When YP (NaCl type, Fm-3m) is measured, the formation enthalpy is -73.7 kcal/mol, or -1.6 eV/atom. HSE06 gives yttrium phosphide (YP) in F-43m, cubic a formation energy from the elements of -1.27 eV/atom. r2SCAN predicts that potassium technetium fluoride (K$_2$Tc$_2$F$_{11}$) in I4/mmm, tetragonal has a formation energy from the elements of -2.58 eV/atom. PBEsol predicts that Rb2VRh3As4 in Cmme has a formation energy from the elements of -0.53 eV/atom. r2SCAN predicts that K$_4$O$_{12}$Te$_3$Zn in R-3m, rhombohedral has a formation energy from the elements of -1.44 eV/atom. r²SCAN+U predicts that NaNi2F6 in Pmn21 has a formation energy from the elements of -2.27 eV/atom. r²SCAN+rVV10 predicts that lithium lutetium iodide (Li$_3$LuI$_6$) in P-31m, trigonal has a formation energy from the elements of -1.43 eV/atom. r²SCANh gives potassium palladium hydride (K$_2$PdH$_4$) in P4/mmm, tetragonal a formation energy from the elements of -0.37 eV/atom. r2SCAN gives tantalum vanadium osmium germanide (Ta$_3$VOs$_2$Ge$_3$) in Amm2, orthorhombic a formation energy from the elements of -0.29 eV/atom. r2SCAN gives BaHg$_2$Bi$_2$ intermetallic in P4/nmm, tetragonal a formation energy from the elements of -0.40 eV/atom. r²SCAN+rVV10 predicts that Rb2UBr6 in I4/mmm has a formation energy from the elements of -1.80 eV/atom. r2SCAN predicts that Ti$_3$PdPt$_2$Sn$_3$ intermetallic in P3m1, trigonal has a formation energy from the elements of -0.83 eV/atom. r2SCAN predicts that Cs2Rb2SeS3 in Pmm2 has a formation energy from the elements of -1.10 eV/atom. Measurements on BiCl3 (phase not stated) find a formation enthalpy of -379.1 kJ/mol (298 K). r²SCAN+D4 predicts that BiCl3 in P-1 has a formation energy from the elements of -1.19 eV/atom. r²SCAN+rVV10 predicts that NaHfVSe4 in Cm has a formation energy from the elements of -1.31 eV/atom. HSE06+D3 predicts that manganese niobium sulfide (MnNbS$_3$) in R32, rhombohedral has a formation energy from the elements of -1.03 eV/atom. r²SCAN+U gives barium iron uranium oxide (Ba$_2$FeUO$_6$) in Fm-3m, cubic a formation energy from the elements of -3.05 eV/atom.